Simulation summary

CsK2Sc(PO4)2 (P-3m1, no. 164), holes
functional: r2SCAN with spin–orbit coupling
thermoelectric power at 900 K and a carrier density of 1e+18 cm⁻³: 854 μV/K
thermoelectric power at 900 K and a carrier density of 1e+19 cm⁻³: 656 μV/K
thermoelectric power at 900 K and a carrier density of 1e+20 cm⁻³: 457 μV/K
thermoelectric power at 900 K and a carrier density of 1e+21 cm⁻³: 258 μV/K

YRhTeO6 (P-31c, no. 163), temp. 300 K
functional: r2SCAN
phonon frequency below which 50% of the heat is carried: 74 cm-1
phonon frequency below which 90% of the heat is carried: 177 cm-1

Sm4O4Se3 (Amm2), at 300 K
functional: r2SCAN
median speed of heat-carrying phonons along the lowest-κ direction: 1.8 km/s
median lifetime of heat-carrying phonons along the direction of lowest thermal conductivity: 27 ps

Co3Ni (P63/mmc, no. 194)
functional: r2SCAN
rms vibrational amplitude of cobalt along a single axis at T = 0 K: 0.038 Å
rms vibrational amplitude of nickel along a single axis at T = 0 K: 0.038 Å

Cd4SeS3 (R3m, no. 160), temp. 300 K
functional: r2SCAN+rVV10
κ_lat: 6.0 W m⁻¹ K⁻¹
isotopically pure lattice thermal conductivity: 6.2 W m⁻¹ K⁻¹
lattice thermal conductivity of a polycrystal with 100 nm grains: 3.4 W m⁻¹ K⁻¹
lattice thermal diffusivity αL: 4.0 mm²/s
constant-volume heat capacity: 1.50 MJ/(m³ K)
anharmonic phonon linewidth as a percentage of phonon frequency (weighted by heat capacity): 1.4

Ba2Ag2SbP (P-6m2)
functional: r2SCAN+rVV10
mean vibrational wavenumber of the Ba sublattice: 84 cm-1
mean vibrational wavenumber of the Ag sublattice: 90 cm-1
mean vibrational wavenumber of the Sb sublattice: 114 cm-1
mean vibrational wavenumber of the P sublattice: 179 cm-1

GdAgSe2 (I41md, no. 109)
functional: r2SCAN+rVV10
V/N: 24.6 Å^3/atom

YPd2Ge2 (I4/mmm, no. 139)
functional: r2SCAN
rms vibrational amplitude of yttrium along a single axis at T = 0 K: 0.042 Å
rms vibrational amplitude of palladium along a single axis at T = 0 K: 0.041 Å
rms vibrational amplitude of germanium along a single axis at T = 0 K: 0.041 Å

Cu2HgSnTe2S2 (C2, no. 5), holes
functional: r2SCAN with spin–orbit coupling
remark: The undoped crystal's own electrons and holes change the coefficient by 10 μV/K or more up to 10¹⁹ per cm³ at 300 K, up to 10²⁰ at 600 K and up to 10²⁰ at 900 K, and the second set's often at heavier doping and lower temperature too. Those values, of which some even have their sign reversed, hang on the gap, and on giving electrons and holes the same relaxation time. r2SCAN usually makes a gap too narrow. HSE06 gives these bands a gap of 0.51 eV
thermoelectric power at 300 K and a carrier density of 1e+18 cm⁻³: -43 μV/K
thermoelectric power at 300 K and a carrier density of 1e+19 cm⁻³: 205 μV/K
thermoelectric power at 300 K and a carrier density of 1e+20 cm⁻³: 135 μV/K
thermoelectric power at 300 K and a carrier density of 1e+21 cm⁻³: 61 μV/K

SrMgSi2P4 (I-4)
functional: r2SCAN
maximum TSM electromechanical coupling k²: 13.3 %
thin-film piezo coefficient e31f (max.): 1.37 C m⁻²
highest piezoelectric harvester figure of merit: 12.8 GPa

SrRh2B2 (Fddd), holes
functional: HSE06 with spin–orbit coupling
thermoelectric power at 300 K and a carrier density of 1e+18 cm⁻³: 8 μV/K
thermoelectric power at 300 K and a carrier density of 1e+19 cm⁻³: 8 μV/K
thermoelectric power at 300 K and a carrier density of 1e+20 cm⁻³: 8 μV/K
thermoelectric power at 300 K and a carrier density of 1e+21 cm⁻³: 15 μV/K

BaRhAsO6 (P312, no. 149), temp. 300 K
functional: r2SCAN
phonon frequency below which 50% of the heat is carried: 67 cm-1
phonon frequency below which 90% of the heat is carried: 198 cm-1